DFT results

In experiments on NiSi2 (Fm-3m), the work function is 5.03 eV. Calculations on the (11-20) surface of NiSi2 [P-3m1] (4.3 Å film) with DFT (PBE) yield a work function φ of 4.44 eV.